Calculated properties

Hf2CrPd in Fm-3m | DFT-HSE06 | calculated band gap E_g: 0.00 eV
Sr2OBr2 in #72 | DFT-PBEsol | calculated band gap E_g: 3.37 eV
Rh2Ni2AsP in #99 | DFT (LDA) | D(E) averaged from about 0.2 eV below to about 0.2 eV above E_F: 0.155 states/eV per atom
TiNbSi2 (titanium niobium silicide) in #71 | rev-vdW-DF2 | V/N: 15.3 Å3/atom
Rb2PtO2 (rubidium platinum oxide) in #71 | RPA@r2SCAN | heat of formation: -1.17 eV/atom
MoCo2 intermetallic in #71 | DFT-PBEsol | B_0: 271 GPa
Zr3MoC2N2 in #187 | PET-OMAD-S (machine-learned potential) | Hill-averaged shear modulus G_H: 148.4 GPa | Young's modulus E in the Hill approximation: 371.2 GPa | elastic stiffness c11: 452.4 GPa | elastic stiffness c12: 149.4 GPa | elastic stiffness c13: 133.3 GPa | elastic stiffness c33: 496.6 GPa
Mg2Hg3Se3Te2 in #160 | DFT-r2SCAN | unit-cell edge length a: 4.445 Å | c-axis length: 53.86 Å | mass per unit volume: 6.175 g cm⁻³ | average nearest-neighbor distance: 2.668 Å | d_min(Se–first shell): 2.571 Å | longest Se–X distance (X = first-shell neighbor): 2.706 Å
LaAgSi (lanthanum silver silicide) in #109, +1.2% (001) biaxial strain | PET-MAD-S 1.6 (machine-learned potential) | V/N: 24.0 Å3/atom
In3Al2GaN6 (indium aluminum gallium nitride) in #12 | DFT-HSE06 | calculated band gap E_g: 2.59 eV
Au2Cu3In intermetallic in #187 | DFT-PBEsol | out-of-plane (c-axis) ρλ product: 10.98 10⁻¹⁶ Ω m²
Mg3Pb2HgS6 (magnesium lead mercury sulfide) in #156 | PBEsol+SOC | calculated minimum vertical band gap: 1.226 eV
Be3Zn5S7Se in P3m1 | DFT-HSE06 | calculated band gap E_g: 3.16 eV
Mo2NiRh in Pmm2 | DFT-PBEsol | lowest zone-center optical phonon frequency (negative if imaginary): 115.4 cm⁻¹ | electron-phonon coupling constant λ: 0.369 | average distance an electron travels between collisions at room temperature: 5.976 nm
MgZnSiO4 in #36 | DFT-r2SCAN | m_e*: 0.35 m_0
MgTl2Se4 in R-3m, on the lattice of MgIn2Se4 | rVV10 | calculated band gap E_g: 0.00 eV